According to PBEsol, perovskite SrTiO3 with 2 Sn for Ti in 8 formula units (one quasi-random cell, stress-free, space group Cc, pseudocubic axes a ≤ b ≤ c) (remark: the same calculation in r2SCAN+rVV10 missed its lab check; the cell is polar, so this may be a frozen ferroelectric's response; omits the quantum motion that keeps real SrTiO3 non-polar) has a soft-mode frequency ω$_s$ in the a direction of 125 cm-1, a frequency of the b-polarised soft phonon of 40 cm-1, a frequency of the c-polarised soft phonon of 40 cm-1, a soft-mode dielectric strength normalised to the sum over all polar phonons (E ∥ a) of 0.15, a soft-mode fraction of the ionic dielectric constant along b of 0.34 and a relative contribution of the soft mode to the lattice dielectric constant along c of 0.34.
According to scalar-relativistic CCSD(T), an isolated system of one neutral aluminum atom and one neutral tungsten atom (lowest state identified, spin-unrestricted SCF) (remark: unlike r2SCAN's) has a N$_α$ − N$_β$ at R = 0.6 Å of 3, a N$_α$ − N$_β$ at R = 0.7 Å of 3 and a N$_α$ − N$_β$ at R = 1.1 Å of 1.
According to r2SCAN+rVV10//rev-vdW-DF2, the reaction HI* + Cl* → HCl* + I* on Co(0001) (remark: not checked against measurements) has a reaction energy for separately adsorbed reactants and products of -0.18 eV.
According to PBEsol, P impurity at the bcc W Σ7 (321)[$\bar{1}$11] symmetric tilt GB (A = 0.94 nm² per solute) (remark: only its sign in r2SCAN was checked against measurements) has a free-surface minus interface segregation energy per solute atom (Rice-Wang, negative = embrittling), with the most stable site on either fracture surface of -1.26 eV.